With r2SCAN+rVV10, we obtain for the etch step (*O)2SiF2 + HCl(g) → (*O)SiClF2 + *OH (HCl breaking the Si-O back bond; once the site has reacted with 1 HF) on amorphous SiO<sub>2</sub> with a surface F coverage of 4.1 nm⁻² (at the Si that starts bonded to F at 1.56, F at 1.57, O at 1.60 and O at 1.60 Å, whose 1.60 Å bond breaks, 1.45 nm² cell) (remark: one patch of a glass that a learned potential made; one site of one small amorphous model; the surface is metastable, as it has a lower form; charges from the smooth valence density) a total Bader charge of the gas-derived atoms at the transition state of -0.02 e and a q<sub>Bader</sub> summed over the atoms from the gas (adsorbed product state) of -0.04 e. Calculations on Hg incorporated on the Hf sublattice (Hg<sub>Hf</sub>) in monoclinic HfO<sub>2</sub> in P2<sub>1</sub>/c, No. 14 (charge -3, spin 1/2, about C1 symmetry, nucleus: O with 2 Hf at 1.93 to 2.02 Å and 1 Hg at 2.31 Å, 2.31 Å from the atom with the most spin) with HSE (remark: this charge is never the stable one) yield a ¹⁷O HFC principal value A<sub>ii</sub> (lowest in magnitude) of -71.1 MHz, a ¹⁷O HFC principal value A<sub>ii</sub> (second largest in magnitude) of -71.4 MHz, a ¹⁷O HFC principal value A<sub>ii</sub> (greatest in magnitude) of -90.0 MHz and a core correction A<sub>1c</sub> to the ¹⁷O Fermi-contact hyperfine coupling of 3.96 MHz.